DFT results

| formula | space group | case | method | result |
|---|---|---|---|---|
| Ga2SbAs | Pmm2 | 3 + 3 superlattice | GGA-PBE | density 5.189 g/cm³; mean distance to the nearest neighbour 2.556 Å; lattice constant a 4.241 Å; lattice constant b 12.76 Å; lattice constant c 5.961 Å; mean distance from Sb to its 4 nearest neighbours 2.660 Å |
| gallium(III) antimonide | - | - | PET-MAD-S 1.6 (machine-learned potential) | volume 28.9 Å³ per atom |